First-principles data

According to r2SCAN+rVV10, a Pca2_1 ZrO2 (111) slab in vacuum (5 cation layers) (polar axis c, at -3% biaxial strain, with 1 × (OH⁻ added on the positive face and H⁺ added on the negative face) per 43 Å² cell) (remark: the same calculation in HSE06 missed its lab check; sensitive to the arrangement of H; the k-mesh can miss a band edge) has an ionisation energy (from the bulk band edge, polarization's positive face) of 6.63 eV and an ionisation energy (from the bulk band edge, polarization's negative face) of 6.71 eV.

At the one-shot HSE06 on r2SCAN+rVV10 orbitals and geometries level, a free-standing Hf0.5Zr0.5O2 slab (parent phase: tetragonal P42/nmc, orientation: (001), cation layers: 6) (indexed on a 3.6 × 3.6 × 5.2 Å cell, Hf and Zr in alternate planes, with 2 × (O added as a peroxide) on each face per 26 Å² cell) (remark: this method missed its lab check; the k-mesh can miss a band edge) shows an ionisation energy (from the bulk band edge, mean of both faces) of 10.11 eV.

At the r2SCAN+rVV10 level, a free-standing (010) film of 6 cation layers cut from polar orthorhombic (Pca21) HfO2 (polar axis c, with 1 × (O replaced by 2 F) on each face per 26 Å² cell) (remark: the same calculation in HSE06 missed its lab check; the k-mesh can miss a band edge) shows an ionisation energy (from the bulk band edge, mean of both faces) of 9.09 eV.